Q: What does r²SCAN give for the 197Au Mössbauer resonance in gold zinc antimonide (Au$_{2}$ZnSb) [#12]?
A: The nuclear quadrupole splitting of Au is 0.78 mm/s, the electric field gradient V$_{zz}$ at Au is 6.54 ×10²¹ V/m² and the asymmetry parameter η of the Au EFG tensor is 0.90.

Task: estimate the r2SCAN+rVV10 with HSE06 band edges result for a fluorine-for-oxygen substitution in Ge1 Hg2 O4 [#70].
Answer: (0/+) thermodynamic transition level above the valence band edge 2.24 eV

Task: estimate the r²SCAN result for Mg2SnN [R-3m].
Answer: daylight transmission at 10 nm thickness 36 %

Task: estimate the r²SCAN result for gallium chromium sulfide (Ga$_{2}$CrS$_{4}$) [#2].
Answer: Néel temperature 46 K, mean-field ordering temperature 87 K, Curie-Weiss temperature θ$_{CW}$ -87 K, bandwidth of spin-wave excitations 15 meV, largest spin-wave velocity 7.1 km/s and lowest spin-wave speed c$_{min}$ 0.48 km/s